First-principles data

With r²SCAN+rVV10, we obtain for a shorted capacitor of tetragonal (P4mm) PbZr0.5Ti0.5O3 (001) between Ag(001) electrodes (16 cation planes thick, ending in (Zr,Ti)O2 below and PbO above, ordered alloy, fcc Ag strained to fit the film, single domain, at the bottom electrode) (remark: this method missed its lab check; sensitive to the k-mesh; an interface reacted; includes any change in the interface's bonding) an n-type Schottky barrier for P away from the electrode relative to P toward it of 1.67 eV and an effective screening length of the metal–ferroelectric interface of 0.098 Å.
Calculations on an MFM capacitor at V = 0 (film: Pca21 Hf0.5Zr0.5O2 (001), both electrodes: Mo (110)) (8 cation planes thick, ordered alloy, bcc Mo strained to fit the film, abrupt single-domain model, polarization counted from cubic fluorite, with Ta in place of the metal of the electrode's first plane at its top interface, at the top electrode) with LDA on r²SCAN+rVV10 geometries (remark: the same calculation in r2SCAN+rVV10 missed its lab check; includes any change in the interface's bonding) yield an n-type Schottky barrier for P away from the electrode relative to P toward it of 0.08 eV.
With PBEsol with a finer k-mesh on r²SCAN+rVV10 geometries, we obtain for a shorted capacitor of polar (Pca21) Hf0.5Zr0.5O2 (001) on Ti-ended TiN(111) and under RuAl(110) (8 cation planes thick, ordered alloy, rock-salt TiN and CsCl-type RuAl strained to fit the film, abrupt single-domain model, polarization counted from cubic fluorite, at the bottom electrode) (remark: the same calculation in r2SCAN+rVV10 missed its lab check; includes any change in the interface's bonding) an n-type Schottky barrier for P away from the electrode relative to P toward it of 0.55 eV.
With spin-polarized r²SCAN+rVV10 on geometries relaxed without spin, we obtain for a short-circuited capacitor of wurtzite Al0.67Sc0.33N (0001) between a Pt(111) bottom electrode and an Au(111) top electrode (8 cation planes thick, ordered alloy with zigzag chains of the rarer cation, fcc Pt and fcc Au strained to fit the film, abrupt single-domain model, at the bottom electrode) (remark: the same calculation in r2SCAN+rVV10 missed its lab check; includes any change in the interface's bonding) an n-type Schottky barrier for P away from the electrode relative to P toward it of -0.35 eV.
With LDA on r²SCAN+rVV10 geometries, we obtain for a shorted capacitor of polar (Pca21) Hf0.5Zr0.5O2 (001) between Ti-ended TiN(111) electrodes (8 cation planes thick, ordered alloy, rock-salt TiN strained to fit the film, abrupt single-domain model, polarization counted from cubic fluorite, with Mo in place of the metal of the electrode's first plane at its top interface, at the bottom electrode) (remark: the same calculation in r2SCAN+rVV10 missed its lab check; includes any change in the interface's bonding) an n-type Schottky barrier for P away from the electrode relative to P toward it of 0.48 eV.
Calculations on ferroelectric orthorhombic (Pca2_1) Hf0.5Zr0.5O2(111) sandwiched between short-circuited Ir(111) electrodes (6 cation planes thick, ordered alloy, fcc Ir strained to fit the film, abrupt single-domain model, polarization counted from cubic fluorite, with 1/2 O removed and 1/2 F added for each outermost cation at its top interface, at the bottom electrode) with PBEsol on r²SCAN+rVV10 geometries (remark: the same calculation in r2SCAN+rVV10 missed its lab check; includes any change in the interface's bonding) yield an n-type Schottky barrier for P away from the electrode relative to P toward it of -0.15 eV.
With RPBE on r²SCAN+rVV10 geometries, we obtain for an MFM capacitor at V = 0 (film: Pca21 HfO2 (001), both electrodes: W (110)) (8 cation planes thick, bcc W strained to fit the film, abrupt single-domain model, polarization counted from cubic fluorite, with 1 O added for each outermost cation at its top interface, at the top electrode) (remark: the same calculation in r2SCAN+rVV10 missed its lab check; includes any change in the interface's bonding) an n-type Schottky barrier for P away from the electrode relative to P toward it of 0.28 eV.
Calculations on a short-circuited MIM structure (insulator: wurtzite Al0.86B0.14N(0001), electrodes: MoSi2(110)) (8 cation planes thick, ordered alloy with zigzag chains of the rarer cation, tetragonal MoSi2 strained to fit the film, abrupt single-domain model) with PBEsol on r²SCAN+rVV10 geometries (remark: the same calculation in r2SCAN+rVV10 missed its lab check; an electrode reconstructed; includes any change in the interface's bonding) yield an n-type Schottky barrier for P away from the electrode relative to P toward it of 0.32 eV.
With RPBE on r²SCAN+rVV10 geometries, we obtain for a shorted capacitor of polar (Pca21) Hf0.5Zr0.5O2 (111) between Pt(111) electrodes (6 cation planes thick, ordered alloy, fcc Pt strained to fit the film, abrupt single-domain model, polarization counted from cubic fluorite, with Al in place of all the outermost cations and 1/2 O removed for each outermost cation at its top interface, at the top electrode) (remark: the same calculation in r2SCAN+rVV10 missed its lab check; an electrode reconstructed; includes any change in the interface's bonding) an n-type Schottky barrier for P away from the electrode relative to P toward it of -0.48 eV.
With r²SCAN+rVV10, we obtain for an MFM capacitor at V = 0 (film: Pca21 Hf0.5Zr0.5O2 (001), both electrodes: W (110)) (8 cation planes thick, ordered alloy, bcc W strained to fit the film, abrupt single-domain model, polarization counted from cubic fluorite, with Ti in place of the metal of the electrode's first plane at its top interface, at the bottom electrode) (remark: this method missed its lab check; a band edge is near the Fermi level in r2SCAN+rVV10, so carriers may spill into the film; electrons in the film probably pin an interface's barrier; includes any change in the interface's bonding) an n-type Schottky barrier for P away from the electrode relative to P toward it of -0.69 eV.